Compound, Space group, Theory, Remark, Result, expt.
spinel CoCr2O4, No. 227, PBE, not the ground state, crystal density 5.072 g/cm^3; mean nearest-neighbour distance 1.992 angstrom; lattice parameter a 8.408 angstrom; mean nearest-neighbour (NN) distance of chromium for a coordination number of 6 2.012 angstrom, "density 5.24 g/cm³ (spinel, X-ray density), a = 8.33 Å (spinel, powder, formed by hydrogen reduction of Co-rich spinel, X-ray diffraction)"
Mg2Cd4SeTe5, No. 8, PBEsol, -, crystal density 5.122 g/cm^3; mean nearest-neighbour distance 2.731 angstrom; lattice parameter a 23.45 angstrom; b lattice parameter 4.540 angstrom; lattice parameter c 7.402 angstrom; lattice angle β of the conventional cell 90.03 °, -
TaTiAl8, No. 10, PBE, -, crystal density 4.386 g/cm^3; mean nearest-neighbour distance 2.790 angstrom; lattice parameter a 5.089 angstrom; b lattice parameter 2.964 angstrom; lattice parameter c 11.30 angstrom; lattice angle β of the conventional cell 98.87 °, -
Cd2In3GaO8, No. 166, PBE, -, crystal density 6.606 g/cm^3; mean nearest-neighbour distance 2.126 angstrom; lattice parameter a 6.531 angstrom; lattice parameter c 15.66 angstrom; mean nearest-neighbour (NN) distance of indium for a coordination number of 6 2.203 angstrom; mean nearest-neighbour (NN) distance of gallium for a coordination number of 6 2.069 angstrom, -